{"formula": "Nb2FePd9", "sg": "P4/mmm, #123", "xc": "r²SCAN", "mean Bader charge (Nb) [e]": 1.50, "mean Bader charge (Fe) [e]": 0.74, "mean Bader charge (Pd) [e]": -0.42}
{"formula": "TaNbAu2", "sg": "Pmma, #51", "xc": "r²SCAN", "field gradient Vzz (Ta) [×10²¹ V/m²]": 4.43, "field gradient's asymmetry (Nb)": 0.18}